| compound | case | functional | remark | result |
|---|---|---|---|---|
| a-Ta₂O₅ | one Kr atom, at one cell's bottleneck, in a ring of 8 Ta and 8 O atoms, centred 1.63 Å from the nearest atom of the undisturbed glass, closest contact Kr to O 2.58 Å, at the transition state | r2SCAN+rVV10 | a learned potential made the glass; bonds of the glass change | q_Bader(Kr) 0.05 e; max. atomic displ. (host atoms) 1.49 Å; glass strain energy 2.25 eV |
| a-Nb₂O₅ | one Kr atom, site of lowest insertion energy in one supercell, nearest atom of the unperturbed glass 2.92 Å from its center, tightest contact Kr–O 3.17 Å, thermal motion neglected | r2SCAN+rVV10 | a learned potential made the glass; bonds of the glass change | q_Bader(Kr) 0.02 e; max. atomic displ. (host atoms) 0.48 Å; glass strain energy 0.04 eV |
| a-HfAl₂O₅ | one Kr atom, site of lowest insertion energy in one supercell, nearest atom of the unperturbed glass 2.09 Å from its center, tightest contact Kr–O 2.62 Å, thermal motion neglected | r2SCAN+rVV10 | a learned potential made the glass; bonds of the glass change | q_Bader(Kr) -0.01 e; max. atomic displ. (host atoms) 0.75 Å; glass strain energy 0.86 eV |
| a-LaAlO₃ | one Kr atom, saddle-point configuration at one amorphous cell's bottleneck, nearest atom 1.93 Å from the bottleneck center in the gas-free matrix, minimum penetrant–matrix distance Kr–O 2.66 Å | r2SCAN+rVV10 | a learned potential made the glass; bonds of the glass change | q_Bader(Kr) 0.01 e; max. atomic displ. (host atoms) 0.91 Å; glass strain energy 1.46 eV; strain energy remaining after removal of the gas 0.21 eV |
| a-Sc₂O₃ | one Kr atom, at one cell's bottleneck, in a ring of 5 Sc and 5 O atoms, centred 1.99 Å from the nearest atom of the undisturbed glass, closest contact Kr to O 2.43 Å, at the transition state | r2SCAN+rVV10 | a learned potential made the glass; bonds of the glass change; a lower path may be missing | q_Bader(Kr) 0.00 e; max. atomic displ. (host atoms) 0.54 Å; glass strain energy 2.02 eV |
| a-ZrSiO₄ | one Kr atom, site of lowest insertion energy in one supercell, nearest atom of the unperturbed glass 1.82 Å from its center, tightest contact Kr–O 2.80 Å, thermal motion neglected | r2SCAN+rVV10 | a learned potential made the glass; bonds of the glass change | q_Bader(Kr) 0.01 e; max. atomic displ. (host atoms) 1.69 Å; glass strain energy 0.48 eV; strain energy remaining after removal of the gas 0.24 eV |